- Sc4Al4O11 [P1]: r2SCAN's bands fitted to HSE06's (with spin-orbit coupling) HSE06+SOC band gap of the bands used 2.60 eV